Computed values

PBE run on cubic Zn3Zr in #225 finished: density = 7.250 g/cm^3, mean NN distance = 2.775 Å, a-axis length = 6.409 Å, average distance from the Zn site to its 12 nearest neighbors = 2.918 Å